r2SCAN predicts that an In atom (bonded to 6 O; 3.08 Å from the defect) at an O vacancy holding one H (charge +1; as H on metal; the missing O was bonded to 1 In and 2 Ga; nearest metals Ga at 2.1 Å, Ga at 2.5 Å, In at 3.1 Å, Ga at 3.2 Å and Ga at 3.6 Å) in amorphous indium-gallium oxide (2:1 In:Ga) (remark: not checked against measurements; a learned potential made the glass; without the cell's charged background, about 0.2 eV higher per unit of positive charge; with the core hole its sign may differ) has an In 1s binding energy shift in the initial-state approximation, relative to the In mean in the pristine film of 0.18 eV and an initial-state indium 1s core-electron binding energy minus that of the same atom without the defect of 0.05 eV. r2SCAN gives an In atom (bonded to 5 O; 3.65 Å from the defect) at interstitial H (charge +1; as a hydroxyl; nearest metals Zn at 2.3 Å, In at 2.6 Å, In at 2.8 Å, Ga at 2.8 Å and Zn at 3.3 Å) in amorphous In-Ga-Zn oxide (In:Ga:Zn = 1:1:2) (remark: not checked against measurements; a learned potential made the glass; without the cell's charged background, about 0.2 eV higher per unit of positive charge; with the core hole its sign may differ) an In 1s binding energy shift in the initial-state approximation, relative to the In mean in the pristine film of 0.49 eV and an initial-state indium 1s core-electron binding energy minus that of the same atom without the defect of 0.09 eV. r2SCAN predicts that an In atom (bonded to 5 O; 3.08 Å from the defect) at an O vacancy holding two H (charge 0; as two H on metals; the missing O was bonded to 3 In and 1 Ga; nearest metals In at 2.2 Å, In at 2.2 Å, In at 2.2 Å, Ga at 2.3 Å and In at 3.1 Å) in amorphous In-Ga-Zn oxide (In:Ga:Zn = 4:1:1) (remark: not checked against measurements; a learned potential made the glass; with the core hole its sign may differ) has an In 1s binding energy shift in the initial-state approximation, relative to the In mean in the pristine film of -0.07 eV and an initial-state indium 1s core-electron binding energy minus that of the same atom without the defect of 0.14 eV. r2SCAN predicts that an In atom (bonded to 6 O; 3.58 Å from the defect) at an O vacancy holding one H (charge +1; as H on metal; the missing O was bonded to 1 In, 2 Ga and 1 Zn; nearest metals Zn at 2.0 Å, Ga at 2.2 Å, In at 2.3 Å, Zn at 3.3 Å and Ga at 3.4 Å) in InGaZnO4 (amorphous) (remark: not checked against measurements; a learned potential made the glass; includes a lasting rearrangement of the glass; without the cell's charged background, about 0.2 eV higher per unit of positive charge; with the core hole its sign may differ) has an In 1s binding energy shift in the initial-state approximation, relative to the In mean in the pristine film of 0.15 eV and an initial-state indium 1s core-electron binding energy minus that of the same atom without the defect of -0.28 eV. r2SCAN gives an In atom (bonded to 5 O; 3.00 Å from the defect) at an O vacancy (charge +2; the missing O was bonded to 3 In; nearest metals In at 2.3 Å, In at 2.5 Å, In at 3.0 Å, In at 3.2 Å and In at 3.3 Å) in amorphous phase of In-Ga-Zn-O with 5:1:6 cation stoichiometry (remark: not checked against measurements; a learned potential made the glass; includes a lasting rearrangement of the glass; without the cell's charged background, about 0.2 eV higher per unit of positive charge; with the core hole its sign may differ) an In 1s binding energy shift in the initial-state approximation, relative to the In mean in the pristine film of 0.05 eV and an initial-state indium 1s core-electron binding energy minus that of the same atom without the defect of -0.14 eV. r2SCAN gives an In atom (bonded to 6 O; 3.76 Å from the defect) at interstitial H (charge -1; as H on metal; nearest metals In at 1.8 Å, In at 1.9 Å, In at 2.8 Å, In at 2.9 Å and In at 3.5 Å) in In2O3 (amorphous) (remark: not checked against measurements; a learned potential made the glass; usually not the lowest form at this charge; without the cell's charged background, about 0.2 eV higher per unit of positive charge; with the core hole its sign may differ) an In 1s binding energy shift in the initial-state approximation, relative to the In mean in the pristine film of -0.12 eV and an initial-state indium 1s core-electron binding energy minus that of the same atom without the defect of 0.05 eV. r2SCAN gives an In atom (bonded to 6 O; 2.87 Å from the defect) at an O vacancy holding one H (charge -1; as H on metal; the missing O was bonded to 3 In; nearest metals In at 1.5 Å, In at 2.1 Å, In at 2.4 Å, Zn at 2.4 Å and In at 3.6 Å) in amorphous In-Zn oxide (In:Zn = 2:1) (remark: not checked against measurements; a learned potential made the glass; it may ionize in a larger cell; metals trap two of the electrons, and in HSE06 such forms are almost never as stable as charge +1; includes a lasting rearrangement of the glass; without the cell's charged background, about 0.2 eV higher per unit of positive charge; with the core hole its sign may differ) an In 1s binding energy shift in the initial-state approximation, relative to the In mean in the pristine film of 0.15 eV and an initial-state indium 1s core-electron binding energy minus that of the same atom without the defect of -0.23 eV. r2SCAN predicts that an In atom (bonded to 5 O; 3.03 Å from the defect) at interstitial H (charge -1; as a hydroxyl; nearest metals Zn at 2.4 Å, Ga at 2.5 Å, In at 2.5 Å, In at 3.0 Å and Ga at 3.2 Å) in amorphous In-Ga-Zn oxide (In:Ga:Zn = 2:2:1) (remark: not checked against measurements; a learned potential made the glass; it may ionize in a larger cell; metals trap two of the electrons, and in HSE06 such forms are almost never as stable as charge +1; without the cell's charged background, about 0.2 eV higher per unit of positive charge; with the core hole its sign may differ) has an In 1s binding energy shift in the initial-state approximation, relative to the In mean in the pristine film of 0.05 eV and an initial-state indium 1s core-electron binding energy minus that of the same atom without the defect of -0.17 eV. r2SCAN gives an In atom (with a share of the trapped electrons; neighbours O at 2.14, 2.17, 2.22 and 2.24 Å; nearest metal In at 2.90 Å; 4.18 Å from the defect) at interstitial H (charge -1; as a hydroxyl; nearest metals Zn at 2.2 Å, Zn at 2.7 Å, In at 2.7 Å, Zn at 2.7 Å and Zn at 2.8 Å) in amorphous phase of In-Ga-Zn-O with 1:1:4 cation stoichiometry (remark: not checked against measurements; a learned potential made the glass; it may ionize in a larger cell; metals trap two of the electrons, and in HSE06 such forms are almost never as stable as charge +1; without the cell's charged background, about 0.2 eV higher per unit of positive charge; with the core hole its sign may differ) an In 1s binding energy shift in the initial-state approximation, relative to the In mean in the pristine film of 0.01 eV and an initial-state indium 1s core-electron binding energy minus that of the same atom without the defect of 0.11 eV. r2SCAN gives an In atom (bonded to 5 O; to 6 O without the defect; 2.82 Å from the defect) at interstitial H (charge +1; as a hydroxyl; nearest metals Zn at 2.5 Å, In at 2.7 Å, In at 2.8 Å, In at 3.2 Å and In at 3.2 Å) in amorphous phase of In-Ga-Zn-O with 2:1:1 cation stoichiometry (remark: not checked against measurements; a learned potential made the glass; without the cell's charged background, about 0.2 eV higher per unit of positive charge; with the core hole its sign may differ) an In 1s binding energy shift in the initial-state approximation, relative to the In mean in the pristine film of 0.80 eV and an initial-state indium 1s core-electron binding energy minus that of the same atom without the defect of 0.30 eV. r2SCAN predicts that an In atom (bonded to 6 O; 3.25 Å from the defect) at interstitial H (charge +1; as a hydroxyl; nearest metals In at 2.6 Å, In at 2.7 Å, Zn at 2.9 Å, In at 3.2 Å and In at 3.3 Å) in amorphous phase of In-Ga-Zn-O with 4:2:3 cation stoichiometry (remark: not checked against measurements; a learned potential made the glass; without the cell's charged background, about 0.2 eV higher per unit of positive charge; with the core hole its sign may differ) has an In 1s binding energy shift in the initial-state approximation, relative to the In mean in the pristine film of 0.17 eV and an initial-state indium 1s core-electron binding energy minus that of the same atom without the defect of 0.12 eV. r2SCAN gives an In atom (neighbours O at 2.09, 2.12, 2.13, 2.14 and 2.15 Å; nearest metal Zn at 2.96 Å) in amorphous In-Zn oxide (In:Zn = 1:3) (defect-free, quenched sample 4) (remark: not checked against measurements; a learned potential made the glass) an In 1s binding energy shift in the initial-state approximation, relative to the In mean in the pristine film of -0.28 eV. r2SCAN gives an In atom (bonded to 4 O; to 5 O without the defect; 2.71 Å from the defect) at an O vacancy (charge +2; the missing O was bonded to 3 In and 1 Zn; nearest metals Zn at 2.1 Å, In at 2.2 Å, In at 2.5 Å, In at 2.7 Å and Zn at 3.4 Å) in amorphous indium-zinc oxide (1:1 In:Zn) (remark: not checked against measurements; a learned potential made the glass; without the cell's charged background, about 0.2 eV higher per unit of positive charge; with the core hole its sign may differ) an In 1s binding energy shift in the initial-state approximation, relative to the In mean in the pristine film of 0.28 eV and an initial-state indium 1s core-electron binding energy minus that of the same atom without the defect of 0.23 eV. r2SCAN gives an In atom (bonded to 6 O; 3.43 Å from the defect) at interstitial H (charge -1; as H on metal; nearest metals Ga at 1.7 Å, In at 2.0 Å, Ga at 3.3 Å, In at 3.3 Å and In at 3.4 Å) in amorphous indium-gallium oxide (1:1 In:Ga) (remark: not checked against measurements; a learned potential made the glass; usually not the lowest form at this charge; without the cell's charged background, about 0.2 eV higher per unit of positive charge; with the core hole its sign may differ) an In 1s binding energy shift in the initial-state approximation, relative to the In mean in the pristine film of -0.29 eV and an initial-state indium 1s core-electron binding energy minus that of the same atom without the defect of -0.25 eV. r2SCAN predicts that an In atom (bonded to 5 O; 3.78 Å from the defect) at an O vacancy (charge +2; the missing O was bonded to 3 In; nearest metals In at 2.1 Å, In at 2.2 Å, In at 2.6 Å, In at 2.7 Å and Zn at 3.6 Å) in amorphous phase of In-Ga-Zn-O with 3:1:2 cation stoichiometry (remark: not checked against measurements; a learned potential made the glass; without the cell's charged background, about 0.2 eV higher per unit of positive charge; with the core hole its sign may differ) has an In 1s binding energy shift in the initial-state approximation, relative to the In mean in the pristine film of -0.17 eV and an initial-state indium 1s core-electron binding energy minus that of the same atom without the defect of 0.04 eV. r2SCAN predicts that an In atom (bonded to 6 O; 3.68 Å from the defect) at interstitial H (charge -1; as H on metal; nearest metals Zn at 1.7 Å, Ga at 1.9 Å, Ga at 2.5 Å, Ga at 2.8 Å and Zn at 3.1 Å) in amorphous phase of In-Ga-Zn-O with 1:2:1 cation stoichiometry (remark: not checked against measurements; a learned potential made the glass; usually not the lowest form at this charge; includes a lasting rearrangement of the glass; without the cell's charged background, about 0.2 eV higher per unit of positive charge; with the core hole its sign may differ) has an In 1s binding energy shift in the initial-state approximation, relative to the In mean in the pristine film of -0.06 eV and an initial-state indium 1s core-electron binding energy minus that of the same atom without the defect of -0.30 eV. r2SCAN predicts that an In atom (bonded to 5 O; to 6 O without the defect; 2.22 Å from the defect) at an O vacancy (charge +2; the missing O was bonded to 3 In; nearest metals In at 1.9 Å, In at 2.2 Å, In at 2.6 Å, In at 3.5 Å and In at 3.7 Å) in amorphous phase of In-Ga-Zn-O with 10:1:1 cation stoichiometry (remark: not checked against measurements; a learned potential made the glass; the structure isn't a minimum in HSE06; includes a lasting rearrangement of the glass; without the cell's charged background, about 0.2 eV higher per unit of positive charge; with the core hole its sign may differ) has an In 1s binding energy shift in the initial-state approximation, relative to the In mean in the pristine film of 0.08 eV and an initial-state indium 1s core-electron binding energy minus that of the same atom without the defect of 0.44 eV. r2SCAN predicts that an In atom (bonded to 4 O; to 5 O without the defect; 2.62 Å from the defect) at an O vacancy holding two H (charge +2; as one H on metal and a hydroxyl; the missing O was bonded to 2 In and 1 Zn; nearest metals In at 1.9 Å, Zn at 2.3 Å, In at 2.6 Å, Ga at 2.9 Å and Ga at 3.3 Å) in amorphous phase of In-Ga-Zn-O with 3:2:1 cation stoichiometry (remark: not checked against measurements; a learned potential made the glass; without the cell's charged background, about 0.2 eV higher per unit of positive charge; with the core hole its sign may differ) has an In 1s binding energy shift in the initial-state approximation, relative to the In mean in the pristine film of 0.21 eV and an initial-state indium 1s core-electron binding energy minus that of the same atom without the defect of 0.60 eV. r2SCAN gives an In atom (bonded to 5 O and 1 H; to 5 O without the defect; 1.91 Å from the defect) at interstitial H (charge -1; as H on metal; nearest metals Zn at 1.8 Å, In at 1.9 Å, Ga at 2.7 Å, In at 3.2 Å and Ga at 3.2 Å) in amorphous phase of In-Ga-Zn-O with 1:3:2 cation stoichiometry (remark: not checked against measurements; a learned potential made the glass; usually not the lowest form at this charge; without the cell's charged background, about 0.2 eV higher per unit of positive charge; with the core hole its sign may differ) an In 1s binding energy shift in the initial-state approximation, relative to the In mean in the pristine film of -0.13 eV and an initial-state indium 1s core-electron binding energy minus that of the same atom without the defect of -0.42 eV. r2SCAN gives an In atom (bonded to 5 O; 2.78 Å from the defect) at interstitial H (charge -1; as a hydroxyl; nearest metals In at 2.6 Å, Ga at 2.6 Å, In at 2.8 Å, In at 2.8 Å and In at 3.1 Å) in amorphous indium-gallium oxide (3:1 In:Ga) (remark: not checked against measurements; a learned potential made the glass; it may ionize in a larger cell; metals trap two of the electrons, and in HSE06 such forms are almost never as stable as charge +1; includes a lasting rearrangement of the glass; without the cell's charged background, about 0.2 eV higher per unit of positive charge; with the core hole its sign may differ) an In 1s binding energy shift in the initial-state approximation, relative to the In mean in the pristine film of -0.02 eV and an initial-state indium 1s core-electron binding energy minus that of the same atom without the defect of 0.23 eV. r2SCAN predicts that an In atom (bonded to 6 O; 3.58 Å from the defect) at an O vacancy holding one H (charge +1; as H on metal; the missing O was bonded to 1 In and 2 Zn; nearest metals Zn at 1.9 Å, In at 2.0 Å, Zn at 2.0 Å, In at 3.2 Å and Zn at 3.3 Å) in amorphous indium-zinc oxide (1:2 In:Zn) (remark: not checked against measurements; a learned potential made the glass; without the cell's charged background, about 0.2 eV higher per unit of positive charge; with the core hole its sign may differ) has an In 1s binding energy shift in the initial-state approximation, relative to the In mean in the pristine film of 0.06 eV and an initial-state indium 1s core-electron binding energy minus that of the same atom without the defect of 0.12 eV. r2SCAN predicts that an In atom (bonded to 6 O; 3.42 Å from the defect) at an O vacancy holding one H (charge -1; as H on metal; the missing O was bonded to 2 In and 1 Ga; nearest metals Ga at 1.9 Å, In at 2.2 Å, In at 2.5 Å, In at 3.5 Å and In at 3.7 Å) in amorphous phase of In-Ga-Zn-O with 3:1:1 cation stoichiometry (remark: not checked against measurements; a learned potential made the glass; it may ionize in a larger cell; metals trap two of the electrons, and in HSE06 such forms are almost never as stable as charge +1; without the cell's charged background, about 0.2 eV higher per unit of positive charge; with the core hole its sign may differ) has an In 1s binding energy shift in the initial-state approximation, relative to the In mean in the pristine film of -0.07 eV and an initial-state indium 1s core-electron binding energy minus that of the same atom without the defect of -0.24 eV. r2SCAN gives an In atom (neighbours O at 2.14, 2.16, 2.17, 2.25, 2.25 and 2.29 Å; nearest metal In at 3.08 Å; 2.72 Å from the defect) at interstitial H (charge +1; as a hydroxyl; nearest metals In at 2.6 Å, In at 2.7 Å, In at 2.7 Å, In at 2.8 Å and In at 3.0 Å) in amorphous indium-zinc oxide (5:1 In:Zn) (remark: not checked against measurements; a learned potential made the glass; without the cell's charged background, about 0.2 eV higher per unit of positive charge; with the core hole its sign may differ) an In 1s binding energy shift in the initial-state approximation, relative to the In mean in the pristine film of 0.35 eV and an initial-state indium 1s core-electron binding energy minus that of the same atom without the defect of 0.33 eV.